At the MS0 level, cubic RhCoCr₆ in Pm3̄, No. 200 (superlattice period 1 + 1) shows a magnetic moment of 0.68 Bohr magnetons per atom.

According to r2SCAN, orthorhombic ordered Fe₃Al₀.₅Ga₀.₅ in Pmmn, No. 59 (superlattice period 2 + 2) has a magnetic moment of 1.77 Bohr magnetons per atom.

At the HSE06 level, orthorhombic Cu₂Gd in Imma, No. 74 shows a magnetic moment of 2.49 Bohr magnetons per atom.

At the r2SCAN level, tetragonal Co₆TiTa in I4mm, No. 107 (superlattice period 1 + 1) (remark: doubtful) shows a magnetic moment of 0.68 Bohr magnetons per atom.

At the MVS level, cubic PtCo₄Mo in F4̄3m, No. 216 (remark: doubtful) shows a magnetic moment of 1.04 Bohr magnetons per atom.

At the LDA level, monoclinic Mo₂ZnMnO₈ in P2, No. 3 (superlattice period 1 + 1) shows a magnetic moment of 0.42 Bohr magnetons per atom.

At the r2SCAN level, TaCo2 in Fd-3m shows a magnetic moment of 1.04 Bohr magnetons per atom.

At the HSE12 level, tetragonal NiPt₂Pd₂Fe₃ in P4/nmm, No. 129 (superlattice period 2 + 2) (remark: doubtful: the cells may be in different spin or electronic states, so their differences needn't come from the stated change) shows a magnetic moment of 1.62 Bohr magnetons per atom.

According to optPBE-vdW, Zn2VS4 in I-4 has a magnetic moment of 0.14 Bohr magnetons per atom.

According to PBEsol, orthorhombic PtCo₃ in Pmmn, No. 59 has a magnetic moment of 1.38 Bohr magnetons per atom.

At the PBEsol level, trigonal GaAl₄Mn₂Ge in P3̄m1, No. 164 (superlattice period 2 + 2) shows a magnetic moment of 0.12 Bohr magnetons per atom.

At the PBEsol level, tetragonal GaCo₃Zr₄ in P4/mmm, No. 123 shows a magnetic moment of 0.18 Bohr magnetons per atom.